Computed values

Crystal	Symmetry	System	Method	Result
gold(I) fluoride	P2_1/m, #11	evaluated at temperature T = 600 K	r2SCAN+rVV10	lattice thermal conductivity κL of an individual 100 nm crystallite along the a axis 0.86 W/m·K; κL along b in a single 100 nm grain 8.9 W/m·K; intragrain lattice thermal conductivity along c for a grain size of 100 nm 1.4 W/m·K
Cd5ZnO6	C2/m	-	DFT (r2SCAN)	E_hull 43 meV/atom; crystal binding energy relative to isolated atoms 3.27 eV/atom; crystallographic density Dx 8.02 g/cm^3
eta-TiNi3	P63/mmc	-	DFT (r2SCAN)	electrical resistivity at 300 K 24.0 μΩ·cm
Co2FeSnO6	R3, #146	evaluated at temperature T = 600 K	r2SCAN+U	median mean free path Λ of thermal energy carriers 35 nm; v_median of heat-carrying phonons 3.7 km s⁻¹; thermal-conductivity-weighted median phonon lifetime 8.7 ps